Calculations on RbYW<sub>2</sub>O<sub>8</sub> in P-3m1, #164 with HSE yield a calculated direct band gap of 6.36 eV, a ρ<sub>calc</sub> of 4.51 g/cm^3 and an energy above the convex hull of competing phases of -12 meV/atom.
Calculations on Ca<sub>2</sub>MgN<sub>2</sub> in I4/mmm, #139 with r2SCAN+rVV10 yield an atomic volume of 16.8 Å³/atom.
With a study of an altermagnet's splitting in HSE06 (with r2SCAN+U's k-mesh correction), we obtain for NaFeF<sub>4</sub> in P2<sub>1</sub>/c, #14 an average altermagnetic splitting ⟨ΔE⟩ from HSE06 of 0.016 eV.
With r²SCAN, we obtain for Cr<sub>2</sub>Ru<sub>2</sub>C in P6<sub>3</sub>/mmc, #194 a rigidity modulus of 162 GPa and a Young's modulus (Y) of 393 GPa.
Calculations on CsK<sub>2</sub>TaS<sub>4</sub> in Cmc2<sub>1</sub>, #36 with r²SCAN yield a ρ<sub>calc</sub> of 3.35 g/cm^3, an energy above the convex hull of competing phases of 28 meV/atom and a cohesive energy of 4.25 eV atom⁻¹.
With r2SCAN+rVV10, we obtain for HoInS<sub>3</sub> in R32, #155 a ρ<sub>calc</sub> of 5.33 g/cm^3.
With r2SCAN+rVV10, we obtain for CsMnVSe<sub>3</sub> in Cmcm, #63 a ρ<sub>calc</sub> of 5.03 g/cm^3, an energy above the convex hull of competing phases of 64 meV/atom and a cohesive energy of 4.00 eV atom⁻¹.
Calculations on Ag<sub>2</sub>HgSnS<sub>4</sub> in I-4, #82 with r2SCAN+rVV10 yield a net magnetization of 0.00 μ_B/atom.
With r²SCAN, we obtain for CrV<sub>2</sub>O<sub>7</sub> in C2/m, #12 (remark: the magnetic order is undecided) a net magnetization of 0.20 μ_B/atom.
With r²SCAN, we obtain for double perovskite Sr<sub>2</sub>FeIrO<sub>6</sub> in C2/m, #12 a ρ<sub>calc</sub> of 7.09 g/cm^3, an energy above the convex hull of competing phases of -17 meV/atom, a cohesive energy of 5.34 eV atom⁻¹ and a N(E<sub>F</sub>) of 0.21 per eV per atom.
With r²SCAN, we obtain for LiNbO3-type PbZnO<sub>3</sub> in R3c, #161 (remark: the crystal is unstable) an energy cost of O<sub>2</sub> loss of 0.34 eV per molecule.
Calculations on Y<sub>3</sub>Mn<sub>4</sub>ZnGa in C2/m, #12 with r2SCAN+rVV10 yield a net magnetization of 0.04 μ_B/atom.